Calculated properties

| crystal | space group | case | method | distance between Cr and its nearest neighbor O in the +1 charge state [angstrom] |
|---|---|---|---|---|
| rhombohedral ordered PbZr0.5Ti0.5O3 | R3m | point defect Cr_i | r²SCAN | 1.99 |